{"compound": "initially bare Cu2O(111), after adsorbing 14.5 HCl per nm²", "system": "1.24 nm² cell", "method": "r2SCAN+rVV10", "remark": "a rebuilt layer, which a real surface needn't reach; from a provisional projection", "ICOHP_avg,before of retained O–Cu back bonds for surface O that ends up bonded to 2 added H [eV]": -2.62, "mean ICOHP of remaining oxygen–copper back bonds after the modification at surface O attached to 2 added H [eV]": -2.43}